According to HSEsol, La3MnW5ReO24 (P1, triclinic) (remark: the magnetic order is undecided) has a magnetization M of 0.1 μ_B/atom.
According to DFT-r2SCAN, silver subfluoride (Ag2F) (P-3m1) has a bulk modulus of 96 GPa.
At the r2SCAN+rVV10 level, a (112)-oriented surface of Li-Pt-Al compound LiPt2Al (I4/mmm, tetragonal) shows a workfunction of 4.5 eV.
At the r2SCAN+rVV10 level, the strontium lanthanum oxide SrLaO (C2/m, monoclinic) shows a surface energy γ of the lowest-energy face in its most stable termination of 0.40 J/m² and a Φ (lowest-energy face, lowest-energy termination) of 2.80 eV.
At the DFT-HSE06 level, the indium aluminum phosphide InAl3P4 (P-43m, cubic) shows a calculated bandgap energy of 2.4 eV.
At the G0W0 with the Bethe-Salpeter equation (from r2SCAN) level, H2SiCO (P-62m, hexagonal) shows a calculated optical gap E_opt from G_0W_0 plus the Bethe-Salpeter equation of 6.51 eV, a lowest direct exciton energy (G0W0+BSE) of 6.52 eV and a calculated binding energy of the exciton associated with the optical gap of 0.64 eV.
At the DFT-r2SCAN level, SrCaBN2F (Pnma, orthorhombic) shows a calculated bandgap energy of 3.4 eV.
At the DFT-HSE06 level, NaGeSiN3 (P21) shows a calculated bandgap energy of 5.0 eV.
At the r2SCAN+rVV10 level, NaIn5Se4S4 (F-43m) shows a volume of 25 Å³ per atom.
According to G₀W₀@r2SCAN, Ca2BeAs2 (Ibam) (start: r²SCAN) has a minimum direct band gap Eg (G0W0 on r2SCAN) of 2.05 eV and a smallest vertical gap minus band gap by single-shot GW on r2SCAN orbitals of 0.33 eV.
At the DFT-r2SCAN level, a (110)-oriented surface of chromium carbide Cr2C (Pnnm, orthorhombic) shows a γ_surf of 2.4 J/m².
At the r2SCANh level, Tl4Sr8PdNb10MoO40 (P4/m, tetragonal) shows a volume of 14 Å³ per atom.
According to r2SCAN+rVV10, MgIn2Te4 (I-4) has a volume of 35 Å³ per atom.
According to DFT-PBEsol, Ti8MoC6Sb2 (Cm, monoclinic) has a volume of 13 Å³ per atom.
According to r2SCAN+rVV10, harmonic, ThZrBi (I4/mmm) has a r2SCAN-calculated lowest optical vibrational frequency at Γ (minus sign for imaginary modes) of 58 cm-1, a r2SCAN maximum zone-center phonon frequency without the nonanalytic correction of 208 cm-1, an ω_min at cell-doubling q-points (r2SCAN, negative if imaginary) of 18 cm-1, a frequency of the leading phonon instability in r²SCAN (negative, 0 if no mode is unstable) of 0 cm-1, a max. phonon freq. (r2SCAN) of 210 cm-1 and a phonon DOS centroid (r2SCAN) of 111 cm-1.
At the DFT-r2SCAN level, the calcium aluminum arsenide Ca3AlAs3 (Pnma, orthorhombic) shows a volume of 25 Å³ per atom.
According to DFT-r2SCAN, Cs2InRhTe2Se2 (R-3m, rhombohedral) has a crystal density of 6.02 g/cm3, an energy above the lowest-energy combination of other phases of 107 meV per atom and a cohesive energy per atom of 3.22 eV/atom.
According to DFT-r2SCAN, Al3RhO6 (R3) has a crystal density of 5.14 g/cm3 and a cohesive energy per atom of 5.99 eV/atom.
At the DFT-HSE06 level, the lithium zinc aluminum telluride LiZn6Al17Te32 (P2, monoclinic) shows a calculated bandgap energy of 2.3 eV.
At the DFT-r2SCAN level, the lanthanum scandium selenide LaSc3Se6 (P21/m, monoclinic) shows a formation energy per atom of -2.0 eV/atom.
According to DFT-r2SCAN, a neutral Si vacancy (V_Si) in Si2As2H7 (P-1, triclinic) (Si-rich limit) has a defect formation enthalpy ΔHf of 0.2 eV.
At the DFT-r2SCAN level, RbZr5ON5 (P21/m, monoclinic) shows a rigidity modulus of 87 GPa and a Young's modulus of 224 GPa.
According to r2SCAN+U, the yttrium molybdenum oxide Y3MoO6 (R-3, rhombohedral) has a magnetization M of 0.0 μ_B/atom.
According to r2SCAN+rVV10, a (221)-oriented surface of AuCu3-type LuPd3 has a γ_surf of 2.0 J/m².